Calculations on MgVO₃ (space group Pnma) with r²SCAN+U yield a B_0 of 199 GPa.